First-principles data

[r²SCAN] TaWRu4Pt2 (#139) (remark: without LO-TO splitting): highest phonon wavenumber at q = 0 (without LO–TO splitting) = 255 cm⁻¹
[r²SCAN] IrPt2Ag (Pmmm), on the lattice of IrPt2Cu (remark: without LO-TO splitting): highest phonon wavenumber at q = 0 (without LO–TO splitting) = 240 cm⁻¹